Computed values

[rev-vdW-DF2] CH3Br adsorbed on Al3Sc(111) exposing both Al and Sc atoms: change in zero-point vibrational energy (ZPVE) upon adsorption = 0.01 eV, net Bader charge of the adsorbate = -0.09 e, adsorption-induced work function shift Δφ for a surface area of 1.16 nm² per adsorbate = -0.52 eV, largest harmonic frequency of the adsorbed species = 3102 cm⁻¹
[rev-vdW-DF2] AlH2(N(CH3)2) surface species on W(110): change in zero-point vibrational energy (ZPVE) upon adsorption = 0.05 eV, net Bader charge of the adsorbate = -0.15 e, adsorption-induced work function shift Δφ for a surface area of 1.14 nm² per adsorbate = -0.87 eV, largest harmonic frequency of the adsorbed species = 2994 cm⁻¹
[rev-vdW-DF2] CH3C(O)NCH2 adsorbed on Rh(111): change in zero-point vibrational energy (ZPVE) upon adsorption = 0.05 eV, net Bader charge of the adsorbate = -0.47 e, adsorption-induced work function shift Δφ for a surface area of 1.01 nm² per adsorbate = -1.01 eV, largest harmonic frequency of the adsorbed species = 3070 cm⁻¹
[rev-vdW-DF2] Al(iPr-amd)(CH3)2 adsorbed on Al-terminated θ-CuAl2(001), iPr-amd: N,N'-diisopropylacetamidinate: change in zero-point vibrational energy (ZPVE) upon adsorption = 0.01 eV, net Bader charge of the adsorbate = -1.71 e, adsorption-induced work function shift Δφ for a surface area of 1.83 nm² per adsorbate = -0.37 eV, largest harmonic frequency of the adsorbed species = 3061 cm⁻¹
[rev-vdW-DF2] CH3CHNCH3 adsorbate on Si-terminated RhSi(011) with the MnP structure (lattice axes b < a < c): change in zero-point vibrational energy (ZPVE) upon adsorption = 0.05 eV, net Bader charge of the adsorbate = -0.13 e, adsorption-induced work function shift Δφ for a surface area of 1.58 nm² per adsorbate = -0.94 eV, largest harmonic frequency of the adsorbed species = 3041 cm⁻¹
[rev-vdW-DF2] CH3NH2 adsorbed on CoSi(100) exposing both Co and Si atoms: change in zero-point vibrational energy (ZPVE) upon adsorption = 0.1 eV, net Bader charge of the adsorbate = 0.13 e, adsorption-induced work function shift Δφ for a surface area of 1.17 nm² per adsorbate = -0.79 eV, largest harmonic frequency of the adsorbed species = 3391 cm⁻¹
[rev-vdW-DF2] Ru(0001) with adsorbed SiHCl3 (remark: some starts fell apart, so it may be short-lived): change in zero-point vibrational energy (ZPVE) upon adsorption = 0 eV, net Bader charge of the adsorbate = -0.01 e, adsorption-induced work function shift Δφ for a surface area of 1.02 nm² per adsorbate = -1.26 eV, largest harmonic frequency of the adsorbed species = 2215 cm⁻¹
[rev-vdW-DF2] Zn(Me-amd)(C2H5) adsorbed on Ir(111), Me-amd: N,N'-dimethylacetamidinate: change in zero-point vibrational energy (ZPVE) upon adsorption = 0.04 eV, net Bader charge of the adsorbate = -0.12 e, adsorption-induced work function shift Δφ for a surface area of 1.03 nm² per adsorbate = -1.29 eV, largest harmonic frequency of the adsorbed species = 3033 cm⁻¹
[rev-vdW-DF2] SiF2 adsorbed on the Si-terminated NiSi2(111) surface: change in zero-point vibrational energy (ZPVE) upon adsorption = 0.06 eV, net Bader charge of the adsorbate = -0.07 e, adsorption-induced work function shift Δφ for a surface area of 1.15 nm² per adsorbate = 0.46 eV, largest harmonic frequency of the adsorbed species = 840 cm⁻¹
[rev-vdW-DF2] HiPr-amd adsorbed on Al/Ni-terminated NiAl(110), HiPr-amd: N,N'-diisopropylacetamidine: change in zero-point vibrational energy (ZPVE) upon adsorption = 0.04 eV, net Bader charge of the adsorbate = -0.17 e, adsorption-induced work function shift Δφ for a surface area of 1.64 nm² per adsorbate = -1.19 eV, largest harmonic frequency of the adsorbed species = 3151 cm⁻¹
[rev-vdW-DF2] C2H2 on the Si-terminated IrSi(011) surface (axes b < a < c): change in zero-point vibrational energy (ZPVE) upon adsorption = 0.12 eV, net Bader charge of the adsorbate = -1.34 e, adsorption-induced work function shift Δφ for a surface area of 1.57 nm² per adsorbate = -0.12 eV, largest harmonic frequency of the adsorbed species = 3005 cm⁻¹
[rev-vdW-DF2] Ni(111) with adsorbed HN(CH3)2: change in zero-point vibrational energy (ZPVE) upon adsorption = 0.06 eV, net Bader charge of the adsorbate = 0.11 e, adsorption-induced work function shift Δφ for a surface area of 0.85 nm² per adsorbate = -1.25 eV, largest harmonic frequency of the adsorbed species = 3298 cm⁻¹
[rev-vdW-DF2] Al(CH3)3 adsorbed on CoAl(110) exposing both Al and Co atoms (remark: some starts fell apart, so it may be short-lived): change in zero-point vibrational energy (ZPVE) upon adsorption = 0.05 eV, net Bader charge of the adsorbate = 0.04 e, adsorption-induced work function shift Δφ for a surface area of 0.91 nm² per adsorbate = -0.71 eV, largest harmonic frequency of the adsorbed species = 3005 cm⁻¹
[rev-vdW-DF2] SiClI3 adsorbed on the Si-terminated CoSi2(111) surface: change in zero-point vibrational energy (ZPVE) upon adsorption = 0.01 eV, net Bader charge of the adsorbate = -0.01 e, adsorption-induced work function shift Δφ for a surface area of 1.12 nm² per adsorbate = -0.06 eV, largest harmonic frequency of the adsorbed species = 536 cm⁻¹
[rev-vdW-DF2] SiBr3I surface species on an MoSi2(112) slab (tetragonal, Si-terminated) (remark: an adsorbate has partly split): change in zero-point vibrational energy (ZPVE) upon adsorption = -0.02 eV, net Bader charge of the adsorbate = -1.02 e, adsorption-induced work function shift Δφ for a surface area of 1.24 nm² per adsorbate = 0.79 eV, largest harmonic frequency of the adsorbed species = 354 cm⁻¹
[rev-vdW-DF2] CH3N(CH3)CH2CHCH2 adsorbed on NiSi(111) exposing both Ni and Si atoms: change in zero-point vibrational energy (ZPVE) upon adsorption = 0.1 eV, net Bader charge of the adsorbate = -1.18 e, adsorption-induced work function shift Δφ for a surface area of 1.16 nm² per adsorbate = -1.22 eV, largest harmonic frequency of the adsorbed species = 3042 cm⁻¹